First-principles data

Task: estimate the ωB97X-D3(BJ) result for gaseous NbCl5(SMe2) (name: pentachloro(dimethyl sulfide)niobium).
Answer: largest Cl-Nb-S angle 178 degrees